AMSET without the carriers' screening of phonons (r²SCAN's bands fitted to HSE06's, with spin-orbit coupling) predicts that CdMgSe4 (R-3, No. 148) (temperature: 600, bands: hse06, carriers: holes, doping: 19) has a p-type carrier mobility at 600 K computed with AMSET of 13 cm²/Vs, a second-best-axis μp at 600 K computed with AMSET of 13 cm²/Vs, a polar optical phonon (POP) fraction of intrinsic hole scattering at 600 K of 97 %, a Fröhlich scattering rate for holes in the pristine material at 600 K of 212.4 per ps, an AMSET carrier mobility at a p-type doping level of 10¹⁹ cm⁻³ and T = 600 K of 11 cm²/Vs and an AMSET-predicted p-type electrical conductivity at a carrier density of 10¹⁹ cm⁻³ and T = 600 K of 18 S/cm.
r2SCAN meta-GGA predicts that Ca2NbO6Ti (P21/c, No. 14) has an energy relative to the most stable decomposition products of 13 meV per atom and an E_coh of 6.50 eV/atom.
MPB, on r²SCAN with the gap of HSE06 predicts that Ba2Pb2Ti3O10 (Fmm2) has a minimum pitch between two waveguides at 532 nm of 641 nm.
r²SCAN+rVV10 predicts that Br2Y (I4/mmm, No. 139) has a net magnetic moment μ of 0.00 Bohr magnetons per atom.
HSE06, on the structure from r²SCAN predicts that TiVO4 (Aem2) has a high-frequency relative permittivity of 5.00.
r2SCAN meta-GGA predicts that Be4MgPt (F-43m, No. 216) has a shear modulus of 147 GPa and an E-modulus of 331 GPa.
r2SCAN meta-GGA predicts that the (213) surface of ScSbO4 (I-4m2) has a specific surface energy of 1.36 J m-2.
r2SCAN meta-GGA gives AsCuNb2S2 (R3m, No. 160) a heat of formation of -0.85 eV/atom.
r2SCAN meta-GGA predicts that In7NaS14Tl6 (R-3, No. 148) has a bulk modulus K of 54 GPa.
r2SCAN meta-GGA gives B3CaO7Sc (P21, No. 4) a static k value of 9.9.
r²SCAN+rVV10 gives the (0001) surface of I5Nb3Te3Ti (R3m, No. 160) (remark: may be polar) a specific surface energy of 0.48 J m-2.
Boltzmann equation in the hybrid HSE06 predicts that NaLiBrCl (R3m) (temperature: 300) has a mean frequency-normalised phonon linewidth at 300 K from HSE06 Boltzmann transport of 43.00 %.
Boltzmann equation in r²SCAN+U gives NiO2Rb (C2/m, No. 12) (temperature: 300) (remark: without scattering by spins) a r2SCAN+U direction-averaged lattice thermal conductivity κL at 300 K of 5.27 W/(m K), a lowest directional κL at 300 K (r2SCAN+U, phonon BTE) of 1.30 W/(m K) and a ratio of κph along the most conductive direction to that along the least conductive (300 K, Boltzmann equation, r²SCAN+U) of 9.48.
r²SCAN+U gives V2Mo2O11 (R-3m) a net magnetic moment μ of 0.00 Bohr magnetons per atom.
Boltzmann equation in PET-MAD, on a structure that the potential relaxed and DFT didn't gives Mg3Nb6O11 (P-3m1, No. 164) (temperature: 300, grain: 50) a MLIP-BTE ⟨κ_lat⟩ at 300 K of 12.33 W/(m K), a κL along the highest-κL direction (BTE, MLIP, 300 K) of 12.85 W/(m K), a lowest directional lattice thermal conductivity at 300 K from the Boltzmann transport equation with a machine-learning interatomic potential of 11.30 W/(m K), a ratio of maximum to minimum directional lattice thermal conductivity at 300 K from the Boltzmann transport equation with a machine learning interatomic potential of 1.14, an average lattice thermal conductivity without isotope scattering at 300 K from the Boltzmann transport equation with a machine-learned interatomic potential of 12.62 W/(m K) and a MLIP-predicted mean relative line width of the phonon modes at 300 K from the Peierls-Boltzmann equation of 0.89 %.
HSE06, on the structure from r²SCAN+U predicts that columbite-type NiO6V2 (Pbcn, No. 60) has a high-frequency relative permittivity of 6.28.
HSE06 hybrid DFT predicts that H2MgO2Sr2 (I4/mmm, No. 139) has a net magnetic moment μ of 0.00 Bohr magnetons per atom.
r2SCAN meta-GGA gives BMo2 (Cmcm, No. 63) (spin-orbit: if heavy) a logarithmic moment ω_log of the Eliashberg spectral function at the r2SCAN level, after any spin-orbit correction of 28.2 meV, a clean-limit London penetration depth (r2SCAN, with any spin-orbit correction) of 43 nm, a ξ0 (clean limit, r2SCAN + any SOC correction) of 1351 nm and a product λ⟨ω²⟩ of EPC constant and mean square phonon frequency in r2SCAN, with any SOC correction of 465 meV².
r²SCAN+U predicts that MgNiO9P2Ti (Pnma, No. 62) has a bulk modulus K of 53 GPa.
r2SCAN meta-GGA gives chalcopyrite BeSiAs2 (I-42d) (remark: without LO-TO splitting) a highest optical phonon frequency at Γ of 553 1/cm.
HSE06+D3 gives BInS2 (I4/mcm, No. 140) a computed direct gap Eg^dir of 1.69 eV, a computed fundamental gap including spin–orbit effects of 1.04 eV, a crystal density of 4.30 g/cm^3 and an energy relative to the most stable decomposition products of 108 meV per atom.
r2SCAN meta-GGA gives the (010) surface of CsRbTe3Zr (P21/c, No. 14) a specific surface energy of 0.22 J m-2.
r2SCAN meta-GGA predicts that Ba3O10Ru2 (P-1, No. 2) has a bulk modulus K of 75 GPa.
r2SCAN meta-GGA predicts that MoSi4Ti (Cccm, No. 66) has an average volume per atom of 13.6 Å³/atom.
G0W0@r²SCAN predicts that Sb2O3F3 (Amm2) has a G0W0/r2SCAN relative band narrowing at EF of -4 %, a r2SCAN+G0W0 occupied QP bandwidth of 2.20 eV and a Z(EF) from r2SCAN-based G0W0 of 0.59.
r2SCAN meta-GGA gives N5Y6 (C2/m, No. 12) a product λ⟨ω²⟩ of EPC constant and mean square phonon frequency in r2SCAN, with any SOC correction of 365 meV² and a logarithmic moment ω_log of the Eliashberg spectral function at the r2SCAN level, after any spin-orbit correction of 34.4 meV.
DFT (PBEsol) gives N2TaW (P-6m2, No. 187) a net magnetic moment μ of 0.00 Bohr magnetons per atom.
HSE06 hybrid DFT predicts that Si2Te3 (P6122, No. 178) has an average volume per atom of 38.4 Å³/atom.
Boltzmann equation in PET-MAD, on a structure that the potential relaxed and DFT didn't gives Hf2KN7Y4 (R-3m, No. 166) (temperature: 300) a MLIP-BTE ⟨κ_lat⟩ at 300 K of 7.41 W/(m K), a κL along the highest-κL direction (BTE, MLIP, 300 K) of 9.47 W/(m K), a lowest directional lattice thermal conductivity at 300 K from the Boltzmann transport equation with a machine-learning interatomic potential of 3.29 W/(m K), a ratio of maximum to minimum directional lattice thermal conductivity at 300 K from the Boltzmann transport equation with a machine learning interatomic potential of 2.88, an average lattice thermal conductivity without isotope scattering at 300 K from the Boltzmann transport equation with a machine-learned interatomic potential of 7.46 W/(m K) and a MLIP-predicted mean relative line width of the phonon modes at 300 K from the Peierls-Boltzmann equation of 1.95 %.
HSE06 hybrid DFT predicts that BaBiLaTe (P4/mmm, No. 123) (temperature: 300) has a largest principal value of the lattice thermal conductivity tensor at 300 K (HSE06, phonon BTE) of 4.49 W/(m K), a mean phonon thermal conductivity κph at 300 K for isotopically pure material (Boltzmann transport, HSE06) of 4.43 W/(m K), a four-phonon contribution to the total scattering rate of heat-carrying phonons at 300 K (HSE06) of 21 %, a MFP below which phonons contribute 50% of κ_lat at 300 K (HSE06, BTE) of 26.5 nm, an a-axis lattice thermal conductivity at 300 K (BTE, HSE06) of 4.49 W/(m K) and a BTE-calculated LTC along the b axis at 300 K using HSE06 of 4.49 W/(m K).
r2SCAN meta-GGA gives Al2LaZn2 (I4/mmm, No. 139) (no spin) a crystal density of 5.35 g/cm^3, an E_coh of 3.26 eV/atom and an electronic DOS g(EF) of 0.288 per eV per atom.
HSE06 hybrid DFT predicts that CdInPS (P3m1, No. 156) has a computed direct gap Eg^dir of 1.62 eV.